Simulation summary

When CaNi2O4 (Pbcm) is calculated with harmonic phonons (r2SCAN, with PBEsol+U's Born charges), the DFT-r2SCAN zero point energy is 69.1 meV atom⁻¹, the upper limit of the r2SCAN phonon spectrum is 663 cm⁻¹, the lowest phonon frequency at cell-doubling wave vectors from r2SCAN (negative values denote imaginary modes) is 65 cm⁻¹, the r2SCAN first phonon gap ω_top/ω_bottom (no gap = 1) is 1 and the C_V per unit volume at 298 K (r²SCAN, harmonic) is 3.13 MJ/(m³·K).
We ran harmonic phonons (r2SCAN, with PBEsol+U's Born charges) on Li₂VHO₂ (P3̄m1, trigonal) and found that its DFT-r2SCAN zero point energy is 83.9 meV atom⁻¹, its upper limit of the r2SCAN phonon spectrum is 1129 cm⁻¹, its lowest phonon frequency at cell-doubling wave vectors from r2SCAN (negative values denote imaginary modes) is 63 cm⁻¹, its r2SCAN first phonon gap ω_top/ω_bottom (no gap = 1) is 1, its 1D u_rms(H) at 0 K (r2SCAN) is 0.140 Å and its average H-projected phonon frequency (r2SCAN) is 889 cm⁻¹.
When Li₁₈ZnNi₃Mn₄(CO₃)₈F₁₈ (P1̄, triclinic) is calculated with harmonic phonons (r2SCAN, with PBEsol+U's Born charges), the DFT-r2SCAN zero point energy is 85.2 meV atom⁻¹, the upper limit of the r2SCAN phonon spectrum is 1544 cm⁻¹, the lowest phonon frequency at cell-doubling wave vectors from r2SCAN (negative values denote imaginary modes) is 31 cm⁻¹ and the r2SCAN first phonon gap ω_top/ω_bottom (no gap = 1) is 1.02.